MACE-MPA-0 (machine-learned potential) predicts that orthorhombic Pb₂CaSrS₄ [Imma, no. 74] has a lowest optical phonon frequency at Γ (imaginary shown as negative) of 33.21 cm^-1.
rVV10 predicts that C12H12Te4 [C2/m] (at 4.5 GPa) has an average volume per atom of 11.1 Å3/atom.
vdW-DF-cx gives Mg4STe3 [P3m1] a formation enthalpy of -1.01 eV per atom.
hybrid DFT (HSE06) gives tetragonal ZrAg₂MgSe₄ [I4̄, no. 82] a bulk elastic modulus of 46 GPa.
LDA+SOC predicts that tetragonal PdTa [P4/nmm, no. 129] (biaxially strained by +3% in the (001) plane, cell otherwise fixed) has a density of states within about 0.2 eV of the Fermi energy of 0.648 states/eV per atom and a mean magnitude of the group velocity on the Fermi surface of 3.944 10⁵ m/s.
DFT (PBEsol) gives triclinic In₄Co₃FeTi₈ [P1, no. 1] (under 12 GPa) a calculated bandgap of 0.00 eV.
DFT (PBEsol) predicts that rhombohedral Ga₂Co₄FeMn [R3m, no. 160] ((112̄0)-plane biaxial strain: +1.2%) has a density of states within about 0.4 eV of the Fermi energy of 0.591 states/eV per atom, an electron spin polarization in an energy window around E_F of 25.78 %, a maximum atom-resolved spin moment of 2.816 μB, a strain energy E_s of 4.058 meV/atom and an average in-plane stress (tensile positive) of 4.656 GPa.
optB88-vdW predicts that trigonal Ga₂Co₂Se₅ [P3̄m1, no. 164] (under 1.5 GPa) has a net magnetization of 0.23 μB/atom.
DFT (r2SCAN) gives In3PBi2 [P4/mmm] a density of states within about 0.2 eV of the Fermi energy of 0.492 states/eV per atom.
DFT (PBEsol) gives cubic ZrFe₄Hf [F4̄3m, no. 216] (uniaxial ε_[001] = +2%, ε_⊥ = 0) a calculated bandgap of 0.00 eV.
optB86b-vdW gives cubic GaZnRuMn [F4̄3m, no. 216] (noncollinear tetrahedral spin configuration) a net magnetization of 0.00 μB/atom.
SCAN gives trigonal Al₅CuAgPt [P3m1, no. 156] a density of states within about 0.2 eV of the Fermi energy of 0.247 states/eV per atom.
DFT (r2SCAN) gives cubic IrNaCs₂Cl₆ [Fm3̄m, no. 225] (with the lattice vectors of Cs₂AgIrCl₆) an electron effective mass of 0.71 m_0.
DFT (r2SCAN) predicts that Ba4Ti3O10 [I4/mmm] has a hole effective mass (harmonic mean over directions) of 1.653 m_0.
PET-MAD-S 1.6 (machine-learned potential) gives Cu2SrSnSe4 [I-42m] a bulk elastic modulus of 34 GPa.
r²SCAN+rVV10 predicts that MnFe3In4 [P4/mmm] (remark: doubtful: it relaxed to a cell whose proportions differ from the given one's by over 8%) has an average volume per atom of 17.0 Å3/atom.
hybrid DFT (HSE06) predicts that monoclinic Ga₃Al₃Ag₈ [Pm, no. 6] (Pm ordered phase, 42% dissimilar pairs) (remark: doubtful: it includes the strain energy of another functional's geometry) has a formation enthalpy of -0.02 eV per atom.
DFT (PBEsol) predicts that Al3N2As [I-4m2] has an elastic stiffness constant C33 of 136.7 GPa, an elastic stiffness constant C44 of 83.05 GPa, a ν_H of 0.335, an estimated Vickers hardness (empirical correlation) of 7.591 GPa, a polycrystalline longitudinal sound velocity of 7.372 km/s and a transverse sound velocity v_t of the polycrystalline aggregate of 3.676 km/s.
DFT (PBEsol) predicts that cubic Fe₄ReV [F4̄3m, no. 216] (biaxially strained by +2% in the (001) plane, cell otherwise fixed) has a strain energy E_s of 17.31 meV/atom and an average in-plane stress (tensile positive) of 10.94 GPa.
DFT (PBEsol) gives KRbCd2Ru2Cl12 [C2] an average volume per atom of 28.4 Å3/atom.
WC predicts that MgHf4N5 [I4/m] (+1.5% uniaxial strain along [001]) has a density of states within about 0.2 eV of the Fermi energy of 0.208 states/eV per atom.
hybrid DFT (HSE06) predicts that tetragonal PbSiP₂ [I4̄2d, no. 122] has a calculated lowest direct bandgap of 0.800 eV.
MS-PBEl predicts that cubic AlFeMnV [F4̄3m, no. 216] (remark: doubtful) has a formation enthalpy of -0.36 eV per atom.
optB88-vdW+U+SOC predicts that cubic Co₂ZrEr [Fm3̄m, no. 225] has a net magnetization of 0.94 μB/atom.
PET-OMat-S (machine-learned potential) predicts that triclinic SnBe₂SiPAs₃ [P1, no. 1] has a bulk elastic modulus of 70 GPa.
rev-vdW-DF2 gives trigonal Sn₃Si₅C₆Ge₂ [P3m1, no. 156] a formation enthalpy of 0.35 eV per atom.
DFT (PBEsol) gives rhombohedral Sn₈AuPt₃ [R3̄, no. 148] (under 1.5 GPa) a density of states within about 0.4 eV of the Fermi energy of 0.489 states/eV per atom.
HSEsol predicts that hexagonal GaAlHf₆P [P6̄, no. 174] has a calculated bandgap of 0.00 eV.
DD-r²SCANH predicts that GdOH [R-3m] (+3% biaxial strain in the (0001) plane) (remark: doubtful: the k-points may have missed a band edge, or a crossing of bands) has a calculated bandgap of 4.50 eV.
rVV10 predicts that rhombohedral CS₁₄ [R3̄m, no. 166] (remark: without LO-TO splitting) has an ω_max(Γ) of 1484 cm^-1.
hybrid DFT (HSE06) predicts that orthorhombic NbHf₃CN₃ [Amm2, no. 38] has a density of states within about 0.2 eV of the Fermi energy of 0.252 states/eV per atom.
hybrid DFT (HSE06) predicts that monoclinic Sn₂TiWS₈ [C2/m, no. 12] has a density of states within about 0.4 eV of the Fermi energy of 0.286 states/eV per atom.